Computed values

Within r²SCAN on HSE06 geometries, the vacancy-iron pair (Vac$_\text{N}$–Fe$_\text{Ga}$) in wurtzite GaN (space group P6$_3$mc, no. 186) (charge +3, spin 5/2, about C3v symmetry, nucleus: Ga with 4 N at 1.93 to 2.08 Å, 4.41 Å from the atom with the most spin) is found to have a C$_Q$(⁶⁹Ga) of 30.1 MHz and an integrated spin magnetization in the atom's Voronoi volume of 0.021 electrons.